First-principles data

TASK run on Ge2SnS2Te [P-3m1] finished: calculated band gap = 0.37 eV
PET-MAD-S 1.6 (machine-learned potential) run on tetragonal HfTiCu [P4/nmm, #129] finished: lowest zone-centre optic mode frequency (negative when imaginary) = 83.53 1/cm
LAK run on tetragonal CoCuAl2 [I4/mmm, #139], +2% strain applied along the [110] axis finished: D(E) averaged from about 0.2 eV below to about 0.2 eV above EF = 0.476 states/eV per atom
r2SCAN+D3(BJ) run on YOBr [P4/nmm] finished: average electron effective mass = 0.65 m0
r2SCAN-L run on Ba6MgAu [I4/mmm] (remark: doubtful: it includes the strain energy of another functional's geometry) finished: formation energy = -0.17 eV atom⁻¹
DFT-HSE06 run on monoclinic Rb2Pt4SeS5 [Cm, #8] finished: calculated band gap = 2.10 eV
DFT-HSE06 run on Ba2Zn7Al [P-4m2] finished: calculated band gap = 0.00 eV
LAK run on rhombohedral Sc6WO12 [R-3, #148] (remark: doubtful) finished: average electron effective mass = 4.86 m0
rev-vdW-DF2 run on monoclinic Ta4SeS11 [Pm, #6], (010) in-plane biaxial strain of +2%, no out-of-plane cell relaxation finished: calculated band gap = 0.00 eV
DFT-r2SCAN run on tetragonal Pt12Ag3Sn [P4/mmm, #123] finished: average volume per atom = 15.8 Å³/atom
DFT-r2SCAN run on tetragonal Hf4Ru5Ga [P4/mmm, #123] finished: K0 = 212 GPa
HISS run on monoclinic V2Au [C2/m, #12], (100) in-plane biaxial strain of +1%, no out-of-plane cell relaxation finished: calculated band gap = 0.00 eV
TPSS run on trigonal Mg2CdZnS4 [P3m1, #156] finished: average electron effective mass = 0.22 m0
rev-vdW-DF2 run on trigonal Ca3Ag2Sn2As4 [P-3m1, #164], fixed Ca3Ag2Sn2P4 cell finished: D(E) averaged from about 0.4 eV below to about 0.4 eV above EF = 0.181 states/eV per atom
DFT-HSE06 run on rhombohedral KClF6 [R-3m, #166], (11-20) in-plane biaxial strain of +1.6%, no out-of-plane cell relaxation (remark: doubtful) finished: hole eff. mass (directional harmonic avg.) = 4.845 m0
v2-sregTM run on orthorhombic manganese tetraboride [Pnnm, #58], -1.5% strain applied along the [001] axis finished: magnetization M = 0.12 Bohr magnetons per atom
DFT-PBEsol run on orthorhombic SrV10O15 [Cmce, #64] finished: largest atomic spin magnetic moment = 1.302 μB
r2SCAN+D3(BJ) run on monoclinic C14H24Ge2 [C2/m, #12] (remark: doubtful) finished: hole eff. mass (directional harmonic avg.) = 2.670 m0
DFT-r2SCAN run on orthorhombic Fe2CoAl2Ga2 [Fmmm, #69] finished: maximum first-shell Fe–neighbour separation r_max = 2.445 Å
PBE+U run on triclinic ferric niobate [P-1, #2] finished: formation energy = -2.51 eV atom⁻¹
DFT-r2SCAN run on orthorhombic Au6InSn [Cmmm, #65], sheared by +1.5% between the [100] and [010] axes finished: mean NN distance = 2.802 Å, smallest first-neighbour distance of tin = 2.837 Å, maximum first-shell Sn–neighbour separation r_max = 3.006 Å
MACE-MPA-0 (machine-learned potential) run on monoclinic Ba2AgB2S6 [C2/m, #12] (remark: without LO-TO splitting) finished: highest phonon wavenumber at q = 0 (without LO–TO splitting) = 754 1/cm
WC run on zinc-blende mercury monoxide (remark: doubtful: it includes the strain energy of another functional's geometry) finished: energy difference ΔE with respect to the Pnma phase = 155.9 meV atom⁻¹
DFT-PBEsol run on Sc4Ni6SnGe3 [Pm], at 1.5 GPa finished: average volume per atom = 14.8 Å³/atom